First-principles data

Formula, Symmetry, System, Functional, Remark, Mean inverse phonon lifetime at 1.5 THz from the defect mass difference alone [ns⁻¹], Mean inverse phonon lifetime at 2 THz from the defect mass difference alone [ns⁻¹], Mean inverse phonon lifetime at 3 THz from the defect mass difference alone [ns⁻¹], Mean inverse phonon lifetime at 4 THz from the defect mass difference alone [ns⁻¹]
wurtzite ZnO, P63mc, "Br_O, defect charge +1, concentration 1e20 cm⁻³, carrier-phonon scattering not included", HSE06 (partly with r²SCAN force constants) + T-matrix and Boltzmann transport, the same calculation in r2SCAN missed its lab check on dopants that give free carriers, 0.87, 3.3, 20, 11